Compound, Case, Functional, Remark, Enthalpy at 298 K relative to the separated reactants [kJ/mol]
the reactant complex of the gas-phase reaction Mo(CO)5 + HOSiH2OSiH2OH → MoH(OSiH2OSiH2OH)(CO)5, singlet; second reactant: a molecular model of a pair of neighbouring silanols; surface modeled: silica, PW6B95-D3(BJ)//ωB97X-D3(BJ), not checked against measurements, -95.0